Simulation summary

rigid-ion Morse (force field) run on Zn2SnSiO6 [R3] finished: elastic constant C44 = 41.49 GPa, Poisson's ratio (Hill average) = 0.313, longitudinal speed of sound in a polycrystal = 6.379 km/s, transverse speed of sound in a polycrystal = 3.326 km/s, elastic Debye temperature = 512.1 K
DFT (PBE) run on SnPbBa2O6 [#123] finished: elastic constant C44 = 67.62 GPa